H-transfer step from adsorbed COOH to the Ir(100) surface, COOH* → CO₂* + H*
functional: rev-vdW-DF2
O–H distance in the transition state, breaking bond: 1.38 Å
absolute value of the transition-state imaginary frequency, frozen slab: 1206 cm^-1
net Bader charge of the adsorbate at the transition state: -0.37 e
ZPE correction to the forward barrier: -0.21 eV

Ru(OH)(a) → RuO(a) + H(a) on RuAl(110)-Al/Ru
functional: rev-vdW-DF2
O–H distance in the transition state, breaking bond: 1.39 Å
absolute value of the transition-state imaginary frequency, frozen slab: 1288 cm^-1
net Bader charge of the adsorbate at the transition state: -0.70 e
ZPE correction to the forward barrier: -0.15 eV

step HCOOH* → HCOO* + H* on TMM-precovered Ru(101̄5) (2.2 TMM/nm²), 1.35 nm² cell, tmm: trimethylenemethane
functional: rev-vdW-DF2
remark: the layer has a lower arrangement that the search missed; the barrier may be too high, as the path starts above the reactants' lowest state; counts from the reactant's rearranged layer; the top may be too high, as its layer is in a higher form than the reactant's; the search may have missed a lower arrangement of the layer
O–H distance in the transition state, breaking bond: 1.31 Å
absolute value of the transition-state imaginary frequency, frozen slab: 1208 cm^-1
net Bader charge of the adsorbate at the transition state: -0.37 e
ZPE correction to the forward barrier: -0.19 eV

dissociation of adsorbed HCOOH into adsorbed HCOO and H on CO-precovered Mo(110) (10.7 CO per nm²), slab area 1.12 × 10⁻¹⁴ cm² per cell
functional: rev-vdW-DF2
O–H distance in the transition state, breaking bond: 1.30 Å
absolute value of the transition-state imaginary frequency, frozen slab: 1188 cm^-1
net Bader charge of the adsorbate at the transition state: -0.37 e
ZPE correction to the forward barrier: -0.21 eV

the reaction CH2C(OH)CHCO* → CH2C(O)CHCO* + H* on Rh(100)
functional: rev-vdW-DF2
O–H distance in the transition state, breaking bond: 1.43 Å
absolute value of the transition-state imaginary frequency, frozen slab: 791 cm^-1
net Bader charge of the adsorbate at the transition state: -0.73 e
ZPE correction to the forward barrier: -0.17 eV